First-principles data

B3LYP-D4/C-PCM with no outer waters gives [Sb(C6H4O2)(OH)(H2O)] in aqueous solution (seesaw, singlet, ligand bound by 2 phenolic O; ligand, in any protonation state: catecholate) a shortest bond length from Sb to the ligand's phenolic O of 2.059 Å, a longest bond length from Sb to the ligand's phenolic O of 2.083 Å, a Sb–O(hydroxide) bond distance of 2.018 Å and a r(Sb–O_water) of 2.557 Å.